DFT results

| Crystal | Symmetry | Case | Functional | Theoretical energy gap [eV] |
|---|---|---|---|---|
| Ca2ZrSnN4 | P2/m | at 6 GPa | HSE12s | 2.36 |